Relaxed structures from a DFT study of the reaction MoO2Br2* → MoO2Br* + Br* on Si-terminated Mo3Si(110) precovered with 14.8 H per nm²

They can include metastable forms and reference structures, such as a clean host or a free molecule. Learned potentials proposed many of the starting structures, and made any amorphous part.

A slab (H20Mo48Si24), relaxed in rev-vdW-DF2 with the first 32 atoms held:
92
Lattice="11.9807 0 0 -3.9936 11.2955 0 0 0 22.5" pbc="T T F"
Si 5.99 0 6
Si 9.984 1.412 6
Si 1.997 2.824 6
Si 5.99 4.236 6
Si -1.997 5.648 6
Si 1.997 7.06 6
Si 5.99 8.472 6
Si -1.997 9.884 6
Mo 0.499 0.706 6.865
Mo 3.494 0.706 6.865
Mo -0.499 3.53 6.865
Mo 8.486 3.53 6.865
Mo 4.493 6.354 6.865
Mo 7.488 6.354 6.865
Mo 0.499 9.178 6.865
Mo 3.494 9.178 6.865
Mo 7.987 0.706 7.729
Mo 5.99 2.118 7.729
Mo 3.994 3.53 7.729
Mo 1.997 4.942 7.729
Mo 0 6.354 7.729
Mo -1.997 7.766 7.729
Mo 7.987 9.178 7.729
Mo 5.99 10.589 7.729
Mo 1.498 2.118 8.594
Mo 10.483 2.118 8.594
Mo 6.489 4.942 8.594
Mo 9.485 4.942 8.594
Mo 2.496 7.766 8.594
Mo 5.491 7.766 8.594
Mo -1.498 10.589 8.594
Mo 1.498 10.589 8.594
Si 0.014 0.003 9.423
Si 3.983 1.417 9.426
Si 7.981 2.814 9.439
Si 0.01 4.238 9.424
Si 3.99 5.646 9.419
Si 7.998 7.063 9.409
Si -0.006 8.478 9.426
Si 3.99 9.885 9.421
Mo 9.465 0.604 10.314
Mo 5.461 3.424 10.341
Mo 2.549 3.612 10.327
Mo -2.555 9.105 10.339
Mo 6.558 9.268 10.306
Mo 6.478 0.836 10.352
Mo 1.389 6.317 10.36
Mo -1.371 6.393 10.356
Mo 1.991 0.706 11.111
Mo -0.009 2.111 11.095
Mo 9.991 3.542 11.086
Mo 7.984 4.968 11.107
Mo 5.997 6.348 11.126
Mo 4.009 7.747 11.138
Mo 1.995 9.182 11.092
Mo 0.015 10.607 11.089
Mo 3.636 5.115 12.024
Mo 8.34 7.595 12.02
Mo 4.398 10.422 12.02
Mo 7.644 2.322 12.254
Mo -0.394 7.926 12.441
H 3.253 0.369 12.548
H 0.717 1.028 12.544
Mo 4.401 2 12.453
H -0.718 3.171 12.541
H 8.785 3.878 12.523
Mo 0.393 4.801 12.454
H 3.253 8.884 12.488
H 0.715 9.55 12.53
Mo 7.534 10.677 12.524
Si 9.854 1.278 12.645
Si 2.105 2.981 12.642
Si -2.111 9.751 12.643
Si 6.204 0.13 12.734
Si 5.904 4.194 12.702
Si -2.001 5.847 12.727
Si 2.006 6.878 12.735
Si 6.054 8.517 12.687
H 5.01 0.782 13.711
H 8.688 1.914 13.741
H 7.017 3.288 13.677
H -1.011 4.914 13.688
H 1 7.813 13.682
H 10.884 0.626 13.778
H 3.118 2.228 13.764
H 1.051 3.667 13.764
H -1.049 9.064 13.751
H -3.114 10.47 13.792
H 4.857 2.584 13.983
H 0.784 5.437 13.983
H -0.794 7.287 13.968
H 7.092 10.072 14.05
